First-principles data

crystal & system & theory & remark & result \\
\hline
α-cristobalite SiO2(101) with 4.9 single silanols per nm² & band of the torsion of OH bonded to Hf (one mode per cell) at the reacting site before the step Hf-O-H* + Hf(NMe2)4 → Hf-O-Hf(NMe2)3* + HNMe2 (earlier: HfCl4 binds at O-H and loses Cl as HCl, then H2O replaces the grafted group's Cl with OH, releasing HCl (three times)), 1.6 nm² cell & r2SCAN+rVV10 & such values missed their lab check in r2SCAN+rVV10; less sure, as it couples to atoms that were held & wave number (harmonic) 429 1/cm; harmonic wavenumber after deuteration (H → D) 328 1/cm \\
amorphous Si3N4 with 4.3 NH2 and 4.3 NH per nm² & band of the C-H stretch of CH3 bonded to N (the highest in wavenumber of 3 such; 2 modes per cell) at the reacting site after the step N-H* + Hf(NMe2)4 → N-Hf(NMe2)3* + HNMe2, 1.2 nm² cell & r2SCAN+rVV10 & such values missed their lab check in r2SCAN+rVV10; one small patch, and a learned potential made the glass; the product may have lower forms & intensity-weighted band center in the harmonic approximation 3071 1/cm; anharmonic wavenumber estimated from a Morse potential 2942 1/cm; harmonic wavenumber after deuteration (H → D) 2265 1/cm \\